DFT results

When an N dangling bond (backed by two Si) near the interface of Si3N4 on the polar faces of GaN (2.7 Å into the amorphous Si3N4 from interface 1, the Ga face, (0001), of GaN against Si3N4, total charge +1, reaction: N-H + H on an anion → bare N + H2) is calculated with HSE (remark: one path at one site in one model; the H2 is bound to the site; the path dips below its start; not checked against measurements), the energy of the initial structure minus the summed energies of a lone neutral dangling bond, a gas-phase H2 molecule and a hole at the GaN VB maximum is -3.06 eV.